Calculated properties

We ran PET-OMAD-S (machine-learned potential) on Ti2CuZnSi4 (space group P-4m2) (+1.2% biaxial strain in the (110) plane) and found that its average volume per atom is 13.8 Å³ per atom. We ran DFT (PBEsol) on NbTiN$_2$ (space group C2) and found that its average volume per atom is 9.9 Å³ per atom. When InAlSb2 (space group R3m) (at 8 GPa) is calculated with MACE-MPA-0 (machine-learned potential), the average volume per atom is 28.8 Å³ per atom. We ran DFT (PBE) on TaSbS$_5$ (space group I4mm) and found that its average volume per atom is 37.5 Å³ per atom.